DFT results

At the DFT (LDA) level, C3 Ge1 Pb4 in I-42m shows a DOS near EF (about ±0.2 eV) of 0.099 states/eV per atom.
According to DFT-r2SCAN, Ca1 P1 Ru1 in P4/nmm (remark: doubtful: the cell's symmetry or starting geometry may have kept it from a lower structure) has an a-axis length of 4.069 Å, a unit-cell parameter c of 6.691 Å, a crystal density of 5.161 g/cm^3, a mean nearest-neighbour distance of 2.588 Å and an average distance from Ca to its 8 nearest neighbors of 3.034 Å.